DFT results

Task: estimate the DFT (r2SCAN) result for NaLuSb2O6 [R3, No. 146] (remark: doubtful: two programs disagree under PBEsol).
Answer: εs 13.2

Task: estimate the DFT-PBEsol result for RaSrO2 [R-3m, No. 166].
Answer: εs 39.4

Task: estimate the DFT (r2SCAN) result for CdAlAsSe [R3m, No. 160].
Answer: εs 10.3

Task: estimate the DFT-PBEsol result for Sr3PbS4 [P4/mmm, No. 123].
Answer: εs 38.4

Task: estimate the DFT (LDA) result for K2TeI4 [I4/mmm].
Answer: εs 8.7

Task: estimate the DFT-PBEsol result for Al3As2Sb [I-4m2, No. 119] (remark: doubtful).
Answer: εs 12.5

Task: estimate the DFT-PBEsol result for RbInW2O8 [P-3m1, No. 164].
Answer: εs 6.4

Task: estimate the DFT-PBEsol result for NaCd2GaSe2S2 [Fmm2, No. 42].
Answer: εs 9.4